Simulation summary

According to r2SCAN, an ordered alloy with vanadium at a site fraction x = 1/8 on the titanium sublattice of titanium mononitride (TiN) (Fm3̄m, No. 225) (neutral Ti7VN8 cell of symmetry Fm-3m, in tension along [100], other stresses relaxed) has a distance between the V-N neighbours that the load stretches most (at 0% tensile strain) of 2.121 Å, a distance between the V-N neighbours that the load stretches most (at 1% tensile strain) of 2.143 Å, a distance between the V-N neighbours that the load stretches most (at 2.5% tensile strain) of 2.176 Å, a distance between the V-N neighbours that the load stretches most (at 5% tensile strain) of 2.231 Å, a distance between the V-N neighbours that the load stretches most (at 7.5% tensile strain) of 2.286 Å and a distance between the V-N neighbours that the load stretches most (at 10% tensile strain) of 2.342 Å.